We ran TASK on an interfacial N dangling bond backed by three Ga, with F added, in Si₃N₄ on the polar faces of GaN (1.1 Å into the GaN from interface 2, the N face, (000-1), of GaN against Si3N4) (remark: one site in one model; a lower structure may be missing; the passivant doesn't stay bonded at the defect; the defect moves or rebonds away from this site; its depth differs with its charge; the same calculation in HSE06 missed its lab check) and found that its transition level above valence band of GaN (-1/-2) is 1.22 eV.